Simulation summary

compound; symmetry; method; result
Hg2Mg5S7; I-4m2; GGA-PBEsol; frequency of the lowest Γ-point optical mode (negative values denote imaginary frequencies) 23.03 cm⁻¹
La3Ag2NiSn3; #189; HSE; frequency of the lowest Γ-point optical mode (negative values denote imaginary frequencies) 74.23 cm⁻¹
Sr3TiSiO7; I4mm; MACE-MPA-0+D3(BJ) (machine-learned potential); frequency of the lowest Γ-point optical mode (negative values denote imaginary frequencies) -119.8 cm⁻¹
HfMn2Ni9; #123; GGA-PBEsol; frequency of the lowest Γ-point optical mode (negative values denote imaginary frequencies) 100.3 cm⁻¹
V6Cr5In; #71; GGA-PBEsol; frequency of the lowest Γ-point optical mode (negative values denote imaginary frequencies) 128.4 cm⁻¹
La2CoAlO6; #148; MACE-MPA-0 (machine-learned potential); frequency of the lowest Γ-point optical mode (negative values denote imaginary frequencies) 38.44 cm⁻¹
Pb3CdSeTe3; #8; PET-OMat-S (machine-learned potential); frequency of the lowest Γ-point optical mode (negative values denote imaginary frequencies) 37.80 cm⁻¹
Mg2GaAl3O8; #160; GGA-PBEsol; "frequency of the lowest Γ-point optical mode (negative values denote imaginary frequencies) 211.7 cm⁻¹; average ε∞ 3.324; zero-frequency electronic refractive index (directional average) 1.823; signed birefringence (nε − nω) 0.004"
InGa2Se4; #111; PET-OMat-S (machine-learned potential); frequency of the lowest Γ-point optical mode (negative values denote imaginary frequencies) 35.25 cm⁻¹
Pb4SSe2Te; #123; MACE-MPA-0 (machine-learned potential); frequency of the lowest Γ-point optical mode (negative values denote imaginary frequencies) -65.87 cm⁻¹
Mg3HgS3Se; #38; r²SCAN; frequency of the lowest Γ-point optical mode (negative values denote imaginary frequencies) 33.70 cm⁻¹
Co3Pd; P-6m2; EAM (force field); frequency of the lowest Γ-point optical mode (negative values denote imaginary frequencies) 77.44 cm⁻¹
CaBiS2Br; #12; MACE-MPA-0 (machine-learned potential); frequency of the lowest Γ-point optical mode (negative values denote imaginary frequencies) 33.17 cm⁻¹
C2N2Te3; Pnma; HSE06+D3(BJ); frequency of the lowest Γ-point optical mode (negative values denote imaginary frequencies) 25.85 cm⁻¹
HfMo8; #139; GGA-PBEsol; frequency of the lowest Γ-point optical mode (negative values denote imaginary frequencies) 121.2 cm⁻¹
Hf4IrNi3; R-3m; MACE-MPA-0 (machine-learned potential); frequency of the lowest Γ-point optical mode (negative values denote imaginary frequencies) -43.06 cm⁻¹
Ga2SeS; R3m; PET-OMat-S+D3(BJ) (machine-learned potential); frequency of the lowest Γ-point optical mode (negative values denote imaginary frequencies) 58.67 cm⁻¹
CdZn3Se3Te; #160; MACE-MPA-0 (machine-learned potential); frequency of the lowest Γ-point optical mode (negative values denote imaginary frequencies) 32.06 cm⁻¹
Zr3TaIn2C2; #156; SevenNet-l3i5 (machine-learned potential); frequency of the lowest Γ-point optical mode (negative values denote imaginary frequencies) 45.47 cm⁻¹
MgCoNi3O8; #166; GGA-PBEsol; frequency of the lowest Γ-point optical mode (negative values denote imaginary frequencies) 171.7 cm⁻¹
KBaSb; F-43m; CAM-B3LYP; frequency of the lowest Γ-point optical mode (negative values denote imaginary frequencies) 94.61 cm⁻¹
CdHg3S3Te; #160; GGA-PBEsol; frequency of the lowest Γ-point optical mode (negative values denote imaginary frequencies) 12.47 cm⁻¹
Sr4Bi3SbO14; C2/m; SevenNet-l3i5 (machine-learned potential); frequency of the lowest Γ-point optical mode (negative values denote imaginary frequencies) 47.28 cm⁻¹
MgPb2SSe2; #36; PET-OMat-S (machine-learned potential); frequency of the lowest Γ-point optical mode (negative values denote imaginary frequencies) 32.16 cm⁻¹